Computed values

Formula  Symmetry  Case  Theory  Remark  Formation energy [eV]
monoclinic MgPb<sub>4</sub>Se<sub>5</sub>  C2/m  neutral point defect V<sub>Se</sub> (site 3 of 3), relative to the pure elements, supercell of 30 atoms  LAK  doubtful: it includes the strain energy of another functional's geometry  2.46
Mg4AuSn  R-3m  neutral O interstitial, 24-atom cell, from the pure elements  r2SCAN  doubtful  -2.87
monoclinic S<sub>7</sub>SeTaW<sub>3</sub>  Cm  neutral point defect V<sub>S</sub> (site 2 of 7), relative to the pure elements, supercell of 24 atoms  HSE06+D3(BJ)  doubtful: it includes the strain energy of another functional's geometry  4.37
Ir6CoGa5  Immm  neutral Ga vacancy (site 2 of 3), 24-atom cell, from the pure elements  OFR2  doubtful: it includes the strain energy of another functional's geometry  1.52